Relaxed structures from a DFT study of AlCl3 adsorbed on Al-terminated θ-CuAl2(001) precovered with 2.2 hfac per nm²

They can include metastable forms and reference structures, such as a clean host or a free molecule. Learned potentials proposed many of the starting structures, and made any amorphous part.

A slab (Al81C20Cl3Cu30F24H4O8), relaxed in rev-vdW-DF2 with the first 60 atoms held:
170
Lattice="13.5152 0 0 0 13.5152 0 0 0 27.5" pbc="T T F"
Al 2.275 0.068 6
Al 5.474 0.428 6
Al 13.447 2.275 6
Al 3.131 2.635 6
Al 7.681 2.771 6
Al 10.88 3.131 6
Al 5.338 4.978 6
Al 8.537 5.338 6
Al 13.087 5.474 6
Al 2.771 5.834 6
Al 10.744 7.681 6
Al 0.428 8.041 6
Al 4.978 8.177 6
Al 8.177 8.537 6
Al 2.635 10.384 6
Al 5.834 10.744 6
Al 10.384 10.88 6
Al 0.068 11.24 6
Al 8.041 13.087 6
Al 11.24 13.447 6
Cu 0 0 7.218
Cu 9.461 1.352 7.218
Cu 5.406 2.703 7.218
Cu 1.352 4.055 7.218
Cu 10.812 5.406 7.218
Cu 6.758 6.758 7.218
Cu 2.703 8.109 7.218
Cu 12.164 9.461 7.218
Cu 8.109 10.812 7.218
Cu 4.055 12.164 7.218
Al 3.987 0.924 8.435
Al 7.186 1.284 8.435
Al 11.736 1.419 8.435
Al 1.419 1.779 8.435
Al 9.393 3.627 8.435
Al 12.591 3.987 8.435
Al 3.627 4.122 8.435
Al 6.826 4.482 8.435
Al 1.284 6.33 8.435
Al 4.482 6.69 8.435
Al 9.033 6.826 8.435
Al 12.232 7.186 8.435
Al 6.69 9.033 8.435
Al 9.889 9.393 8.435
Al 0.924 9.529 8.435
Al 4.122 9.889 8.435
Al 12.096 11.736 8.435
Al 1.779 12.096 8.435
Al 6.33 12.232 8.435
Al 9.529 12.591 8.435
Cu 0 0 9.653
Cu 9.461 1.352 9.653
Cu 5.406 2.703 9.653
Cu 1.352 4.055 9.653
Cu 10.812 5.406 9.653
Cu 6.758 6.758 9.653
Cu 2.703 8.109 9.653
Cu 12.164 9.461 9.653
Cu 8.109 10.812 9.653
Cu 4.055 12.164 9.653
Al 5.52 0.442 10.737
Al 10.96 3.123 10.721
Al 2.855 5.828 10.745
Al 8.219 8.529 10.727
Al 8.032 13.12 10.721
Al 0.003 2.269 10.846
Al 3.129 2.603 10.813
Al 0.385 8.028 10.832
Al 2.651 10.413 10.789
Al 11.263 13.411 10.847
Al 2.29 0.064 10.903
Al 7.709 2.778 10.903
Al 5.419 4.976 10.876
Al 8.535 5.331 10.868
Al 13.067 5.471 10.895
Al 10.758 7.698 10.858
Al 5.814 10.697 10.908
Al 10.396 10.88 10.898
Al 0.065 11.275 10.855
Al 4.976 8.193 10.952
Cu 9.524 1.387 12.097
Cu 5.497 2.748 12.142
Cu 1.335 4.077 12.12
Cu 10.819 5.452 12.108
Cu 2.659 8.155 12.105
Cu 8.109 10.865 12.084
Cu 4.119 12.233 12.095
Cu 0.096 0.036 12.177
Cu 6.751 6.748 12.207
Cu 12.15 9.539 12.182
Al 11.835 1.656 12.967
Al 3.657 4.267 12.957
Al 1.246 6.387 13.017
Al 1 9.792 13.004
Al 6.451 12.485 12.955
Al 4.148 0.997 13.056
Al 9.52 3.666 13.074
Al 9.126 7.035 13.128
Al 9.453 12.687 13.065
Al 7.137 8.938 13.226
Al 4.356 6.775 13.256
Al 7.345 1.399 13.399
Al 1.22 2 13.405
Al 12.605 4.165 13.416
Al 11.926 7.421 13.355
Al 9.846 9.666 13.409
Al 3.699 10.135 13.356
Al 12.386 11.846 13.392
Al 6.537 4.659 13.504
Al 1.998 12.313 13.487
O 2.763 1.335 14.269
O 8.096 3.913 14.275
O 13.35 6.68 14.284
O 10.739 12.065 14.292
O 10.603 7.228 14.683
O 0.231 2.103 14.917
O 13.322 11.325 14.859
C 7.784 2.657 15.027
C 2.467 0.122 15.086
O 5.624 4.702 15.052
C 13.004 5.444 15.07
C 10.342 10.851 15.084
F 4.864 0.06 15.214
F 10.172 2.667 15.162
F 1.84 5.177 15.203
Cl 4.003 7.145 15.542
Cl 6.776 9.037 15.482
F 8.274 11.997 15.525
Al 4.492 9.328 15.679
C 10.767 6.395 15.76
C 12.756 10.502 15.768
C 0.354 1.194 15.905
C 9.004 2.389 15.886
C 11.82 5.587 15.942
F 1.171 9.135 15.887
C 11.444 10.239 15.866
C 1.325 0.277 16.005
C 6.669 2.785 15.993
C 5.763 3.774 16.007
C 0.695 5.263 15.978
C 3.688 13.449 15.964
F 11.635 0.564 16.079
F 8.438 6.212 16.139
C 9.341 11.357 16.122
F 9.049 1.111 16.278
F 3.713 12.237 16.534
H 11.115 9.528 16.624
F 0.633 4.168 16.738
C 9.634 6.497 16.746
C 0.252 9.829 16.657
C 12.666 1.108 16.802
H 6.669 2.059 16.807
F 3.507 3.776 16.755
H 11.82 4.951 16.83
F 0.893 6.321 16.799
H 1.277 13.065 16.816
F 3.809 0.85 16.942
F 8.854 10.356 16.873
F 9.108 3.159 16.986
F 9.884 12.252 16.974
F 12.229 2.312 17.242
C 4.799 3.925 17.164
F 9.519 7.763 17.226
F 0.971 10.728 17.371
F 13.224 8.951 17.514
F 4.898 5.155 17.721
F 9.776 5.674 17.794
Cl 4.291 9.674 17.759
F 12.857 0.32 17.876
F 5.02 3.02 18.141

A slab (Al81C20Cl3Cu30F24H4O8), relaxed in rev-vdW-DF2 with the first 60 atoms held:
170
Lattice="13.5152 0 0 0 13.5152 0 0 0 27.5" pbc="T T F"
Al 2.275 0.068 6
Al 5.474 0.428 6
Al 13.447 2.275 6
Al 3.131 2.635 6
Al 7.681 2.771 6
Al 10.88 3.131 6
Al 5.338 4.978 6
Al 8.537 5.338 6
Al 13.087 5.474 6
Al 2.771 5.834 6
Al 10.744 7.681 6
Al 0.428 8.041 6
Al 4.978 8.177 6
Al 8.177 8.537 6
Al 2.635 10.384 6
Al 5.834 10.744 6
Al 10.384 10.88 6
Al 0.068 11.24 6
Al 8.041 13.087 6
Al 11.24 13.447 6
Cu 0 0 7.218
Cu 9.461 1.352 7.218
Cu 5.406 2.703 7.218
Cu 1.352 4.055 7.218
Cu 10.812 5.406 7.218
Cu 6.758 6.758 7.218
Cu 2.703 8.109 7.218
Cu 12.164 9.461 7.218
Cu 8.109 10.812 7.218
Cu 4.055 12.164 7.218
Al 3.987 0.924 8.435
Al 7.186 1.284 8.435
Al 11.736 1.419 8.435
Al 1.419 1.779 8.435
Al 9.393 3.627 8.435
Al 12.591 3.987 8.435
Al 3.627 4.122 8.435
Al 6.826 4.482 8.435
Al 1.284 6.33 8.435
Al 4.482 6.69 8.435
Al 9.033 6.826 8.435
Al 12.232 7.186 8.435
Al 6.69 9.033 8.435
Al 9.889 9.393 8.435
Al 0.924 9.529 8.435
Al 4.122 9.889 8.435
Al 12.096 11.736 8.435
Al 1.779 12.096 8.435
Al 6.33 12.232 8.435
Al 9.529 12.591 8.435
Cu 0 0 9.653
Cu 9.461 1.352 9.653
Cu 5.406 2.703 9.653
Cu 1.352 4.055 9.653
Cu 10.812 5.406 9.653
Cu 6.758 6.758 9.653
Cu 2.703 8.109 9.653
Cu 12.164 9.461 9.653
Cu 8.109 10.812 9.653
Cu 4.055 12.164 9.653
Al 5.492 0.43 10.771
Al 13.382 2.307 10.793
Al 7.705 2.84 10.751
Al 13.096 5.5 10.828
Al 2.811 5.822 10.807
Al 10.754 7.683 10.838
Al 0.477 8.046 10.829
Al 5.013 8.196 10.827
Al 0.203 11.182 10.785
Al 11.188 13.322 10.768
Al 2.289 0.059 10.921
Al 3.14 2.644 10.926
Al 10.843 3.162 10.902
Al 5.373 5.002 10.86
Al 8.538 5.371 10.869
Al 8.166 8.545 10.858
Al 2.741 10.362 10.948
Al 5.852 10.751 10.855
Al 8.029 13.071 10.869
Al 10.362 10.757 10.953
Cu 2.785 8.073 12.004
Cu 9.489 1.338 12.113
Cu 5.405 2.775 12.1
Cu 10.802 5.399 12.087
Cu 13.495 13.482 12.106
Cu 1.388 4.111 12.192
Cu 6.783 6.805 12.151
Cu 12.232 9.401 12.183
Cu 8.142 10.767 12.158
Cu 4.098 12.151 12.192
Al 11.783 1.489 12.988
Al 1.441 1.817 13.03
Al 12.08 11.719 12.964
Al 7.236 1.514 13.087
Al 9.149 7.025 13.078
Al 12.453 7.034 13.132
Al 6.902 4.562 13.232
Al 6.644 9.079 13.239
Al 6.476 12.29 13.226
Al 9.379 3.593 13.326
Al 3.717 4.151 13.285
Al 12.753 4.264 13.32
Al 4.522 6.779 13.252
Al 1.846 12.195 13.35
Al 9.291 12.725 13.296
Al 4.62 0.767 13.374
Al 0.885 9.012 13.409
Al 4.091 9.817 13.358
Al 1.801 6.313 13.466
Al 10.018 9.483 13.552
O 1.596 10.575 14.154
O 10.731 12.027 14.235
O 11.948 2.889 14.278
O 12.515 5.62 14.606
O 8.039 12.699 14.675
C 2.064 1.03 14.838
O 1.787 13.181 14.788
C 2.665 9.775 14.88
C 10.679 3.24 14.964
O 3.937 3.543 15.021
O 4.155 7.228 15.11
C 1.93 8.461 15.125
C 10.426 10.878 15.148
C 3.56 1.18 15.208
C 2.663 7.127 15.224
F 10.595 0.889 15.385
F 12.797 10.604 15.413
C 4.113 2.414 15.597
C 11.527 5.544 15.554
F 11.818 7.861 15.598
C 10.71 4.497 15.729
Cl 6.733 5.369 15.686
Cl 6.916 8.776 15.694
C 8.251 11.983 15.82
H 3.836 0.366 15.888
F 13.463 1.158 15.924
C 10.349 2.118 15.938
C 1.229 1.579 16.009
F 1.212 2.948 16.013
H 1.246 8.574 15.984
C 9.267 11.138 16.026
F 3.667 11.628 16.018
C 11.634 10.857 16.092
C 2.986 10.467 16.191
F 9.039 2.159 16.276
F 6.386 2.337 16.281
Al 5.528 7.135 16.291
F 1.082 5.835 16.414
C 11.413 6.792 16.384
F 6.014 12.463 16.355
H 9.949 4.581 16.509
C 2.312 6.409 16.522
F 11.819 12.056 16.693
C 5.113 2.423 16.773
F 3.197 5.423 16.805
F 10.149 7.042 16.784
F 3.801 9.651 16.923
C 7.252 12.293 16.902
H 9.279 10.605 16.977
F 1.907 10.75 16.955
F 11.057 2.157 17.088
F 11.514 9.938 17.067
F 1.693 1.192 17.221
F 5.017 3.549 17.493
F 12.196 6.808 17.476
F 7.558 13.448 17.542
F 4.928 1.382 17.602
F 2.259 7.211 17.616
F 7.166 11.322 17.831
Cl 5.375 7.196 18.369

A slab (Al81C20Cl3Cu30F24H4O8), relaxed in rev-vdW-DF2 with the first 60 atoms held:
170
Lattice="13.5152 0 0 0 13.5152 0 0 0 27.5" pbc="T T F"
Al 2.275 0.068 6
Al 5.474 0.428 6
Al 13.447 2.275 6
Al 3.131 2.635 6
Al 7.681 2.771 6
Al 10.88 3.131 6
Al 5.338 4.978 6
Al 8.537 5.338 6
Al 13.087 5.474 6
Al 2.771 5.834 6
Al 10.744 7.681 6
Al 0.428 8.041 6
Al 4.978 8.177 6
Al 8.177 8.537 6
Al 2.635 10.384 6
Al 5.834 10.744 6
Al 10.384 10.88 6
Al 0.068 11.24 6
Al 8.041 13.087 6
Al 11.24 13.447 6
Cu 0 0 7.218
Cu 9.461 1.352 7.218
Cu 5.406 2.703 7.218
Cu 1.352 4.055 7.218
Cu 10.812 5.406 7.218
Cu 6.758 6.758 7.218
Cu 2.703 8.109 7.218
Cu 12.164 9.461 7.218
Cu 8.109 10.812 7.218
Cu 4.055 12.164 7.218
Al 3.987 0.924 8.435
Al 7.186 1.284 8.435
Al 11.736 1.419 8.435
Al 1.419 1.779 8.435
Al 9.393 3.627 8.435
Al 12.591 3.987 8.435
Al 3.627 4.122 8.435
Al 6.826 4.482 8.435
Al 1.284 6.33 8.435
Al 4.482 6.69 8.435
Al 9.033 6.826 8.435
Al 12.232 7.186 8.435
Al 6.69 9.033 8.435
Al 9.889 9.393 8.435
Al 0.924 9.529 8.435
Al 4.122 9.889 8.435
Al 12.096 11.736 8.435
Al 1.779 12.096 8.435
Al 6.33 12.232 8.435
Al 9.529 12.591 8.435
Cu 0 0 9.653
Cu 9.461 1.352 9.653
Cu 5.406 2.703 9.653
Cu 1.352 4.055 9.653
Cu 10.812 5.406 9.653
Cu 6.758 6.758 9.653
Cu 2.703 8.109 9.653
Cu 12.164 9.461 9.653
Cu 8.109 10.812 9.653
Cu 4.055 12.164 9.653
Al 5.556 0.429 10.729
Al 10.95 3.118 10.724
Al 2.863 5.824 10.736
Al 0.155 11.236 10.736
Al 13.507 2.272 10.835
Al 3.13 2.606 10.816
Al 10.728 7.705 10.838
Al 0.4 8.01 10.828
Al 8.182 8.548 10.753
Al 2.704 10.398 10.802
Al 11.25 13.422 10.828
Al 2.295 0.074 10.889
Al 7.701 2.766 10.906
Al 5.426 4.978 10.885
Al 8.527 5.327 10.863
Al 13.074 5.468 10.898
Al 4.992 8.205 10.937
Al 5.843 10.716 10.912
Al 10.396 10.886 10.887
Al 8.115 13.097 10.854
Cu 0.091 0.045 12.141
Cu 9.504 1.353 12.136
Cu 5.471 2.739 12.138
Cu 1.335 4.065 12.125
Cu 10.825 5.423 12.088
Cu 2.682 8.15 12.103
Cu 12.196 9.501 12.135
Cu 8.164 10.886 12.144
Cu 4.102 12.233 12.102
Cu 6.775 6.777 12.234
Al 11.812 1.663 12.956
Al 3.648 4.266 12.965
Al 1.296 6.371 13.023
Al 1.023 9.798 12.959
Al 12.211 11.829 13.023
Al 6.407 12.497 12.98
Al 4.101 0.999 13.075
Al 9.471 3.673 13.051
Al 9.176 7.013 13.132
Al 4.388 6.777 13.23
Al 11.987 7.353 13.268
Al 7.311 8.941 13.341
Al 3.798 10.104 13.331
Al 7.295 1.456 13.431
Al 1.131 1.998 13.419
Al 12.606 4.179 13.41
Al 10.004 9.66 13.418
Al 1.939 12.29 13.423
Al 6.493 4.655 13.5
Al 9.284 12.783 13.464
O 2.661 1.32 14.26
O 8.059 3.957 14.269
O 13.391 6.681 14.275
O 10.851 12.081 14.27
O 10.633 7.2 14.594
O 0.092 2.016 14.918
C 2.365 0.084 15.038
O 5.51 4.587 15.011
O 8.344 12.836 15.011
C 7.811 2.704 15.063
F 10.207 2.782 15.13
C 13.019 5.459 15.073
C 10.582 10.849 15.082
F 4.746 0.135 15.171
F 1.858 5.178 15.225
F 12.982 11.023 15.166
Cl 4.094 7.113 15.521
Cl 6.856 9.036 15.603
C 10.798 6.454 15.733
Al 4.563 9.3 15.675
C 0.236 1.102 15.896
C 9.056 2.599 15.928
C 11.87 10.536 15.859
C 3.581 13.384 15.91
C 1.219 0.192 15.963
C 6.689 2.785 16.023
C 5.697 3.688 15.988
C 0.704 5.263 15.985
C 11.848 5.654 15.956
F 12.076 9.213 16.024
C 8.552 11.982 16.029
C 9.519 11.053 16.085
F 8.479 6.313 16.176
F 11.541 0.406 16.286
F 3.646 12.118 16.343
F 9.179 1.44 16.555
F 3.418 3.471 16.605
F 6.264 11.96 16.609
F 0.622 4.158 16.731
C 9.686 6.661 16.724
H 6.73 2.071 16.846
F 0.902 6.312 16.82
H 1.208 12.983 16.78
C 12.601 1.046 16.87
F 9.146 3.579 16.853
H 11.858 5.083 16.886
H 9.541 10.386 16.946
F 3.67 0.669 16.983
C 4.665 3.748 17.091
F 9.578 7.976 17.063
F 11.955 11.098 17.077
C 7.523 12.087 17.13
F 12.163 2.276 17.228
F 4.603 4.982 17.646
Cl 4.105 9.609 17.721
F 7.542 13.289 17.759
F 9.852 5.963 17.854
F 12.901 0.369 17.995
F 4.918 2.87 18.083
F 7.669 11.136 18.072

A slab (Al81C20Cl3Cu30F24H4O8), relaxed in rev-vdW-DF2 with the first 60 atoms held:
170
Lattice="13.5152 0 0 0 13.5152 0 0 0 27.5" pbc="T T F"
Al 2.275 0.068 6
Al 5.474 0.428 6
Al 13.447 2.275 6
Al 3.131 2.635 6
Al 7.681 2.771 6
Al 10.88 3.131 6
Al 5.338 4.978 6
Al 8.537 5.338 6
Al 13.087 5.474 6
Al 2.771 5.834 6
Al 10.744 7.681 6
Al 0.428 8.041 6
Al 4.978 8.177 6
Al 8.177 8.537 6
Al 2.635 10.384 6
Al 5.834 10.744 6
Al 10.384 10.88 6
Al 0.068 11.24 6
Al 8.041 13.087 6
Al 11.24 13.447 6
Cu 0 0 7.218
Cu 9.461 1.352 7.218
Cu 5.406 2.703 7.218
Cu 1.352 4.055 7.218
Cu 10.812 5.406 7.218
Cu 6.758 6.758 7.218
Cu 2.703 8.109 7.218
Cu 12.164 9.461 7.218
Cu 8.109 10.812 7.218
Cu 4.055 12.164 7.218
Al 3.987 0.924 8.435
Al 7.186 1.284 8.435
Al 11.736 1.419 8.435
Al 1.419 1.779 8.435
Al 9.393 3.627 8.435
Al 12.591 3.987 8.435
Al 3.627 4.122 8.435
Al 6.826 4.482 8.435
Al 1.284 6.33 8.435
Al 4.482 6.69 8.435
Al 9.033 6.826 8.435
Al 12.232 7.186 8.435
Al 6.69 9.033 8.435
Al 9.889 9.393 8.435
Al 0.924 9.529 8.435
Al 4.122 9.889 8.435
Al 12.096 11.736 8.435
Al 1.779 12.096 8.435
Al 6.33 12.232 8.435
Al 9.529 12.591 8.435
Cu 0 0 9.653
Cu 9.461 1.352 9.653
Cu 5.406 2.703 9.653
Cu 1.352 4.055 9.653
Cu 10.812 5.406 9.653
Cu 6.758 6.758 9.653
Cu 2.703 8.109 9.653
Cu 12.164 9.461 9.653
Cu 8.109 10.812 9.653
Cu 4.055 12.164 9.653
Al 13.424 2.313 10.719
Al 10.912 3.137 10.74
Al 2.863 5.815 10.697
Al 5.508 0.44 10.78
Al 3.135 2.628 10.844
Al 8.531 5.293 10.848
Al 0.413 7.964 10.782
Al 8.241 8.53 10.764
Al 2.599 10.402 10.797
Al 5.791 10.731 10.845
Al 10.403 10.903 10.785
Al 8.05 13.111 10.819
Al 11.24 13.431 10.83
Al 2.275 0.097 10.865
Al 7.682 2.75 10.927
Al 5.42 4.98 10.866
Al 13.076 5.453 10.914
Al 10.813 7.676 10.884
Al 4.984 8.173 10.905
Al 0.067 11.275 10.915
Cu 13.509 0.068 12.056
Cu 9.486 1.352 12.123
Cu 1.375 4.092 12.095
Cu 2.744 8.077 12.063
Cu 8.064 10.853 12.114
Cu 4.029 12.244 12.134
Cu 5.462 2.766 12.181
Cu 10.855 5.445 12.158
Cu 6.762 6.781 12.18
Cu 12.225 9.465 12.199
Al 11.809 1.62 12.99
Al 9.498 3.641 13.03
Al 3.685 4.407 12.955
Al 9.072 7.014 13.026
Al 1.015 9.525 13.016
Al 6.402 12.463 13.019
Al 4.096 1.026 13.141
Al 1.199 1.916 13.109
Al 1.38 6.349 13.055
Al 6.664 9.109 13.08
Al 9.869 9.538 13.108
Al 9.688 12.54 13.072
Al 3.777 10.104 13.206
Al 12.201 11.753 13.293
Al 7.296 1.377 13.408
Al 12.674 4.078 13.385
Al 1.713 12.365 13.382
Al 6.649 4.663 13.459
Al 4.522 6.87 13.457
Al 11.985 7.368 13.471
O 2.569 1.347 14.244
O 5.154 9.465 14.236
O 8.174 3.847 14.34
O 13.492 6.572 14.305
O 2.341 9.954 14.49
O 0.014 11.919 14.667
C 2.233 0.07 14.973
O 5.736 4.857 15.011
C 13.117 5.316 15.022
O 10.979 7.428 14.975
C 7.756 2.622 15.072
C 4.824 8.268 15.061
F 4.614 0.242 15.212
F 1.972 5.246 15.284
F 7.192 8.324 15.3
F 10.114 2.363 15.5
C 2.502 9.155 15.61
C 0.044 12.808 15.683
C 1.036 0.191 15.84
C 6.576 2.821 15.942
C 5.73 3.865 15.914
C 0.779 4.934 15.905
C 11.94 5.449 15.911
C 11.025 6.433 15.876
C 3.587 8.403 15.858
F 0.155 9.079 15.909
C 3.433 13.329 15.871
C 8.883 2.22 15.997
C 5.999 8.215 16.029
F 8.698 6.116 16.143
F 3.613 12.027 16.146
F 11.322 13.447 16.088
F 8.739 0.748 16.209
F 0.772 3.601 16.16
Cl 8.648 11.252 16.198
F 3.475 3.272 16.318
C 1.345 9.252 16.567
C 12.385 12.765 16.635
H 1.022 0.873 16.692
H 6.415 2.052 16.699
H 11.848 4.681 16.681
F 6.063 7.097 16.748
C 9.849 6.446 16.822
H 3.566 7.801 16.77
C 4.566 3.885 16.881
F 6.016 9.261 16.885
F 11.972 11.507 16.863
F 3.428 0.483 17.034
F 0.828 5.561 17.099
F 1.284 10.48 17.145
F 8.886 2.714 17.23
F 4.182 5.142 17.199
F 9.645 7.667 17.358
F 1.407 8.339 17.549
Al 8.338 12.838 17.573
F 9.974 5.556 17.828
F 12.674 13.351 17.807
F 4.83 3.227 18.027
Cl 6.331 13.258 18.03
Cl 9.727 13.192 19.093

A slab (Al81C20Cl3Cu30F24H4O8), relaxed in rev-vdW-DF2 with the first 60 atoms held:
170
Lattice="13.5152 0 0 0 13.5152 0 0 0 27.5" pbc="T T F"
Al 2.275 0.068 6
Al 5.474 0.428 6
Al 13.447 2.275 6
Al 3.131 2.635 6
Al 7.681 2.771 6
Al 10.88 3.131 6
Al 5.338 4.978 6
Al 8.537 5.338 6
Al 13.087 5.474 6
Al 2.771 5.834 6
Al 10.744 7.681 6
Al 0.428 8.041 6
Al 4.978 8.177 6
Al 8.177 8.537 6
Al 2.635 10.384 6
Al 5.834 10.744 6
Al 10.384 10.88 6
Al 0.068 11.24 6
Al 8.041 13.087 6
Al 11.24 13.447 6
Cu 0 0 7.218
Cu 9.461 1.352 7.218
Cu 5.406 2.703 7.218
Cu 1.352 4.055 7.218
Cu 10.812 5.406 7.218
Cu 6.758 6.758 7.218
Cu 2.703 8.109 7.218
Cu 12.164 9.461 7.218
Cu 8.109 10.812 7.218
Cu 4.055 12.164 7.218
Al 3.987 0.924 8.435
Al 7.186 1.284 8.435
Al 11.736 1.42 8.435
Al 1.42 1.779 8.435
Al 9.393 3.627 8.435
Al 12.592 3.987 8.435
Al 3.627 4.122 8.435
Al 6.826 4.482 8.435
Al 1.284 6.33 8.435
Al 4.482 6.69 8.435
Al 9.033 6.826 8.435
Al 12.232 7.186 8.435
Al 6.69 9.033 8.435
Al 9.888 9.393 8.435
Al 0.924 9.529 8.435
Al 4.122 9.888 8.435
Al 12.096 11.736 8.435
Al 1.779 12.096 8.435
Al 6.33 12.232 8.435
Al 9.529 12.592 8.435
Cu 0 0 9.653
Cu 9.461 1.352 9.653
Cu 5.406 2.703 9.653
Cu 1.352 4.055 9.653
Cu 10.812 5.406 9.653
Cu 6.758 6.758 9.653
Cu 2.703 8.109 9.653
Cu 12.164 9.461 9.653
Cu 8.109 10.812 9.653
Cu 4.055 12.164 9.653
Al 2.832 5.831 10.739
Al 8.245 8.526 10.717
Al 2.308 0.108 10.786
Al 5.508 0.431 10.76
Al 13.469 2.302 10.811
Al 10.925 3.144 10.789
Al 8.532 5.325 10.823
Al 0.422 7.976 10.839
Al 0.128 11.235 10.762
Al 8.044 13.098 10.838
Al 11.206 13.433 10.846
Al 3.163 2.654 10.853
Al 7.693 2.789 10.866
Al 5.361 4.99 10.853
Al 13.102 5.443 10.95
Al 10.809 7.68 10.862
Al 4.984 8.168 10.9
Al 2.708 10.384 10.866
Al 5.845 10.713 10.872
Al 10.368 10.879 10.91
Cu 13.484 0.036 12.12
Cu 9.488 1.412 12.136
Cu 5.447 2.729 12.062
Cu 1.423 4.063 12.132
Cu 6.775 6.745 12.14
Cu 2.729 8.172 12.139
Cu 8.114 10.831 12.107
Cu 10.877 5.448 12.179
Cu 12.154 9.484 12.157
Cu 4.115 12.146 12.156
Al 11.844 1.675 13.01
Al 9.095 7.079 12.964
Al 0.947 9.696 12.997
Al 4.121 0.922 13.133
Al 1.571 1.738 13.072
Al 9.384 3.755 13.062
Al 1.518 6.317 13.125
Al 6.859 9.024 13.112
Al 12.052 11.814 13.056
Al 1.77 12.204 13.079
Al 6.381 12.477 13.112
Al 3.712 4.241 13.164
Al 7.22 1.509 13.31
Al 4.488 6.849 13.338
Al 9.15 12.805 13.317
Al 12.757 4.091 13.439
Al 6.437 4.635 13.39
Al 12.083 7.362 13.421
Al 9.93 9.564 13.451
Al 3.904 10.077 13.45
O 7.928 3.99 14.291
O 0.075 6.594 14.293
O 5.413 9.289 14.297
O 10.587 12.146 14.264
O 5.105 4.208 14.711
O 7.824 12.569 14.671
O 11.123 7.542 14.95
C 7.699 2.699 15.008
C 5.007 8.037 15.013
O 2.973 10.238 14.988
F 10.078 2.904 15.147
C 13.2 5.374 15.057
C 10.325 10.933 15.086
F 12.701 11.023 15.209
F 2.057 5.191 15.32
F 7.38 8.031 15.297
C 5.369 3.333 15.732
C 8.014 11.715 15.721
C 8.94 2.488 15.862
C 6.526 2.673 15.894
C 12.03 5.567 15.94
C 11.152 6.581 15.89
C 6.186 7.637 15.895
C 3.841 8.21 15.908
C 2.975 9.238 15.884
C 9.125 10.982 15.931
F 3.136 2.652 16.031
C 0.841 5.049 15.986
C 11.542 10.889 15.998
F 6.241 6.304 16.085
F 5.68 11.819 16.116
F 9.14 1.196 16.183
F 0.667 8.849 16.161
F 8.892 6.026 16.276
F 0.753 3.783 16.434
C 4.231 3.149 16.696
H 11.918 4.823 16.731
H 3.713 7.434 16.667
F 11.651 9.77 16.704
C 6.885 11.698 16.676
H 6.611 2.025 16.77
C 1.795 9.281 16.823
H 9.155 10.339 16.814
F 11.593 11.935 16.849
C 9.992 6.607 16.855
F 8.973 3.204 16.994
F 0.948 5.857 17.058
F 6.205 8.205 17.116
F 9.629 7.868 17.191
F 3.848 4.321 17.259
F 1.535 10.535 17.251
F 6.943 12.977 17.513
F 6.892 10.73 17.563
F 4.517 2.286 17.683
F 1.945 8.488 17.899
F 10.238 5.928 17.99
Cl 9.277 12.181 19.447
Al 7.411 13.165 19.45
Cl 7.434 1.756 19.487
Cl 5.779 12.198 20.347
